Simulation summary

compound & space group & functional & result \\
\hline
BaPdAs (barium palladium arsenide) & No. 194 & r²SCAN+rVV10 & plasma frequency 4.32 eV; rms Fermi velocity 5.49 ×10⁵ m/s; resistivity times mean free path 17.6 ×10⁻¹⁶ Ω m²; lowest plasma frequency 1.17 eV; highest plasma frequency 5.23 eV; resistivity times mean free path along best axis 12.4 ×10⁻¹⁶ Ω m² \\
LuNbO4 (lutetium orthoniobate) & No. 13 & r²SCAN & electron effective mass 3.00 electron masses \\
Ni4Al3Si (nickel aluminum silicide) & No. 123 & r²SCAN & states at the Fermi level per eV per atom of its element (Ni 3d) 0.36; states at the Fermi level per eV per atom of its element (Al 3p) 0.22; states at the Fermi level per eV per atom of its element (Si 3p) 0.19 \\
C8H18N4O6 & P21/c & r²SCAN+rVV10 shifted to the HSE06 gap & onset of direct absorption at 1 per μm 5.24 eV; calculated onset above band gap 0.68 eV; onset of direct absorption at 10 per μm 6.64 eV; direct absorption at 589 nm 0.00 per μm; efficiency of an ideal solar cell 0.5 μm thick by direct absorption 0.0 % \\
intermetallic Rh2CoAl & No. 123 & r²SCAN & permittivity at 633 nm (ε1) 2.5; permittivity at 633 nm (ε2) 24 \\
intermetallic Nb2CoRh5 & No. 38 & r²SCAN & field gradient Vzz (Co) -2.50 ×10²¹ V/m²; field gradient's asymmetry (Co) 0.39; quadrupole coupling size (Co) 25.4 MHz; highest NQR line (Co) 5.35 MHz \\
intermetallic Sr2RhAu & No. 11 & r²SCAN & electrons per atom (filled shells, Rh 4d) 9.0; band centre from the Fermi level (filled shells, Rh 4d) -1.08 eV; electrons per atom (filled shells, Au 5d) 9.8; band centre from the Fermi level (filled shells, Au 5d) -4.47 eV \\
Bi3TeSe6 & No. 11 & HSE06 & calculated band gap 0.00 eV \\
Hf2O (hafnium oxide) & No. 58 & r²SCAN & interband ε2 (0.5 eV) 37; interband ε2 (0.75 eV) 29; interband ε2 (1 eV) 22; interband ε2 (1.25 eV) 18; interband ε2 (1.5 eV) 16; interband ε2 (2 eV) 14 \\
C14H14IN3O3S & No. 2 & r²SCAN+rVV10 & electrons per atom (filled shells, N 2p) 3.3; band centre from the valence band top (filled shells, N 2p) -4.69 eV; electrons per atom (filled shells, S 3p) 1.5; band centre from the valence band top (filled shells, S 3p) -7.67 eV; electrons per atom (filled shells, I 5p) 4.6; band centre from the valence band top (filled shells, I 5p) -1.84 eV \\
Ba2SrPt2 & P4/mbm & r²SCAN & states at the Fermi level per eV per atom of its element (Ba 5d) 0.31; states at the Fermi level per eV per atom of its element (Sr 4d) 0.29; states at the Fermi level per eV per atom of its element (Pt 5d) 0.060 \\
BaPdIn & C2/m & r²SCAN & states at the Fermi level per eV per atom of its element (Ba 5d) 0.43; states at the Fermi level per eV per atom of its element (Pd 4d) 0.19; states at the Fermi level per eV per atom of its element (In 5s) 0.056; states at the Fermi level per eV per atom of its element (In 5p) 0.83 \\